Calculated properties

1. Ga7 Pd3 (Im-3m): GGA-PBEsol formation energy -0.5 eV/atom
2. As2 Bi2 Hf3 Ti1 (P-3m1), P-3m1 chemical order, 50% hetero-pairs: r²SCAN+SOC (remark: doubtful: it includes the strain energy of another functional's geometry) energy relative to the ordered P3m1 structure 0.013 meV atom⁻¹